{"formula": "Cu(111) (clean surface)", "case": "surface Cu atom (bonded to 9 Cu, and to Mo of the adsorbate; 0.2 Å below the adsorbate-free surface's top heavy atom) beside intact adsorbed MoO2Cl2, at a coverage of 1.14/nm²", "xc": "RPBE ΔSCF on r2SCAN+rVV10 geometries", "remark": "its lab check passed, but had no case like this; partly dissociated, with a bond stretched by over 18%; at best metastable, as a reacted form is lower", "copper 2p3/2 electron binding energy below the Fermi level after calibration against a single experimental peak [eV]": 933.04, "binding energy offset of the copper 2p3/2 photoemission peak from the substrate's own peak [eV]": 0.23}